| compound | symmetry | method | result |
|---|---|---|---|
| ZrTa₂Ir₂Ga₂ | R3̄m, no. 166 | DFT (r2SCAN) | maximum ρλ over the transport axes 119 ×10⁻¹⁶ Ω m² |
| AgGaI2Br2 | P1 | r2SCAN+rVV10 | CBM effective mass 0.48 m₀ |
| TbRhGe₂ | Immm, no. 71 | DFT (r2SCAN) | ⟨q_Bader⟩(Tb) 1.62 e; ⟨q_Bader⟩(Rh) -1.01 e; ⟨q_Bader⟩(Ge) -0.30 e |
| Ta₁₀Nb | C2/m, no. 12 | DFT (r2SCAN) | theoretical energy gap including spin-orbit interaction 0.00 eV |
| Ti₄CNS₂ | P3̄m1, no. 164 | DFT (r2SCAN) | bare conduction-electron plasma energy Ep 3.75 eV; lowest bare plasma energy over all polarisations 3.33 eV; lowest bulk plasmon energy 21.92 eV; plasmonic figure of merit −ε′/ε″ at 633 nm 0.00; opaque-surface solar absorptance α_sol 45 %; T_lum (film thickness 10 nm) 33 % |
| Rh₂Pd₃Pt₂ | P1̄, no. 2 | DFT (r2SCAN) | maximum ρλ over the transport axes 8.95 ×10⁻¹⁶ Ω m²; spin polarization of the current -14 % |
| HgVO₃ | P1̄, no. 2 | r2SCAN+rVV10 | second-order elastic constant C44 33.8 GPa; second-order elastic constant C55 21.0 GPa; second-order elastic constant C66 22.5 GPa; second-order elastic constant C14 -5.0 GPa; second-order elastic constant C15 -7.2 GPa; second-order elastic constant C16 7.9 GPa |
| MAX-phase Mo₂GaC | - | DFT (r2SCAN) | bare conduction-electron plasma energy Ep 5.22 eV; lowest bare plasma energy over all polarisations 3.69 eV; lowest bulk plasmon energy 22.98 eV; plasmonic figure of merit −ε′/ε″ at 633 nm 0.16; opaque-surface solar absorptance α_sol 42 %; T_lum (film thickness 10 nm) 35 % |
| BiTaF₈ | P2₁/m, no. 11 | r2SCAN+rVV10 | average Bader volume per Bi atom 16.0 Å3; average Bader volume per Ta atom 8.7 Å3; average Bader volume per F atom 15.0 Å3 |
| MgPdZn3 | P21/m | DFT (r2SCAN) | Im ε_inter at ħω = 0.5 eV 107; Im ε_inter at ħω = 0.75 eV 87; Im ε_inter at ħω = 1 eV 64; Im ε_inter at ħω = 1.25 eV 43; Im ε_inter at ħω = 1.5 eV 33; Im ε_inter at ħω = 2 eV 15 |
| TaOSCl₇ | Pnma, no. 62 | r2SCAN+rVV10 | volume per atom 25.4 A^3/atom |
| CsCu₂TaSe₄ | Ama2, no. 40 | r2SCAN+rVV10 | volume per atom 27.1 A^3/atom |
| Zr4Co3Ir | Pmmm | DFT (r2SCAN) | magnetic polarization J 0.32 T; Fermi-level spin polarization 54 % |
| Dy₂ZrS₅ | Pnma, no. 62 | DFT (r2SCAN) | volume per atom 20.3 A^3/atom |
| Nd2S3 | Pnma | DFT (r2SCAN) | mh* (∥ a) 0.71 m₀; effective mass of holes in the c direction 0.78 m₀; hole effective mass along [010] 1.3 m₀ |
| ordered Zr₀.₅Ti₀.₅Au₃ | C2/m, no. 12 | DFT (r2SCAN) | second-order elastic constant C44 41.6 GPa; second-order elastic constant C55 36.6 GPa; second-order elastic constant C66 62.1 GPa; second-order elastic constant C15 -27.6 GPa; second-order elastic constant C25 10.3 GPa; second-order elastic constant C35 20.7 GPa |
| Fe₂Ni | Cmcm, no. 63 | DFT (r2SCAN) | density of states at the Fermi level 0.73 per eV per atom |
| CuBe₂GaSe₄ | I4̄2m, no. 121 | hybrid DFT (HSE06) | theoretical smallest direct band-gap energy Eg,dir 2.82 eV; theoretical energy gap including spin-orbit interaction 2.71 eV |
| CoNi2Pt9 | P4/mmm | DFT (r2SCAN) | magnetic polarization J 0.44 T; Fermi-level spin polarization -28 % |
| C₂₂H₃₂N₁₂O₁₀Zn | P1̄, no. 2 | r2SCAN+rVV10 shifted to the HSE06 gap | direct absorption onset at α = 1 μm⁻¹ 3.85 eV; theoretical excess of the optical onset over the energy gap 0.04 eV; direct absorption onset at α = 10 μm⁻¹ 4.44 eV; direct absorption coefficient at 589 nm 0.00 per μm; theoretical maximum power conversion efficiency of a 0.5 μm thick solar cell from direct absorption 0.1 % |
| Sr₈Ag₂Ge | Cm, no. 8 | DFT (r2SCAN) | shortest Sr–Ag distance 3.18 Å; shortest Sr–Ge distance 3.25 Å |
| NiPdGa | P4/nmm, no. 129 | DFT (r2SCAN) | Im ε_inter at ħω = 3 eV 12; Im ε_inter at ħω = 5 eV 8.6 |
| Ta₂Ru₅GaB₂ | P4/mbm, no. 127 | DFT (r2SCAN) | CIE L* 77; CIELAB a* -1; b* 1; CIELAB chroma C* 1 |
| AgTiTe3 | P21/m | r2SCAN+rVV10 | ⟨q_Bader⟩(Ag) 0.14 e; ⟨q_Bader⟩(Ti) 1.48 e; ⟨q_Bader⟩(Te) -0.54 e |